Computed values

A Ga atom (bonded to 5 O at 1.86 to 2.01 Å) in amorphous InGaZnO4 of low density (4.75 g/cm³) (defect-free, quenched sample 4) was studied in HSE06 on r2SCAN geometries (remark: such values missed their lab check; a learned potential made the glass; the sign means little, as η is near 1), where its ⁷¹Ga QCC (C_Q) equals -8.8 MHz.

The reaction O-H* + Mo(cht)(CO)3 → O-Mo(CO)3(cht·H)* (Mo(cht)(CO)3 = tricarbonyl(cycloheptatriene)molybdenum) at a full inhibitor layer of trimethoxy(propyl)silane (bound by Si(nPr)(OMe)3 + H* → SiC5H13O2* + CH4O; 2.8 per nm²), less one molecule per cell, on amorphous SiO2 with 4.1 OH per nm² (1.45 nm² cell, gas at 10 Pa) was studied in transition-state theory on optB88-vdW//r2SCAN+rVV10 (remark: not checked against measurements; an unconfirmed saddle; one patch of a glass that a learned potential made; the slab has a lower form; with estimated vibrations), where its log10 of the first-order rate constant for reaction of the adsorbed species, in s⁻¹, at 250 °C equals -0.6.